zinc-blende CdTe [F-43m], C on Cd's site | HSE06 | distance from the C atom to its nearest neighbour, Te (charge +2) 2.26 Å | displacement of the C atom from the lattice site (charge +2) 0.03 Å | distance from the C atom to its nearest neighbour, Te (charge +1) 2.32 Å | displacement of the C atom from the lattice site (charge +1) 0.03 Å